{"compound": "a Si dangling bond (backed by two Si and one O) near the interface of Al2O3 on Si(001)", "system": "0.6 Å into the Si from interface 2, the lower (001) face of Si against Al2O3, total charge 0, reaction: Si-H + H2O → Si-OH + H2", "method": "HISS", "remark": "one path at one site in one model; not checked against measurements", "E(initial) w.r.t. isolated passivated site (q = 0) + gas-phase H2O [eV]": -0.73, "ΔE_TS relative to a lone neutral passivated DB and H2O gas [eV]": 0.84, "energy of the final state with respect to the neutral passivated site alone and a free H2O molecule [eV]": -0.97}
{"compound": "SiO2 on Si(001)", "system": "Si dangling bond (backed by three Si, a centre of the Pb family) near the interface, 0.9 Å into the Si from interface 1, total charge 0, reaction: Si-F + H2O → Si-OH + HF", "method": "RPBE", "remark": "one path at one site in one model; the reactants have a lower arrangement; not checked against measurements", "E(initial) w.r.t. isolated passivated site (q = 0) + gas-phase H2O [eV]": 0.97}